{"formula": "CoNiSi4", "sg": "C2/m", "xc": "DFT (PBE)", "unit-cell edge length a [Å]": 12.62, "length of lattice vector b [Å]": 3.803, "c-axis length [Å]": 6.595, "ρ_calc [g/cm^3]": 4.902, "average nearest-neighbour interatomic distance [Å]": 2.313, "conventional unit cell angle β [deg]": 100.1}
{"formula": "AsBiLi2O6", "sg": "#146", "xc": "DFT (PBEsol)", "unit-cell edge length a [Å]": 5.188, "c-axis length [Å]": 14.15}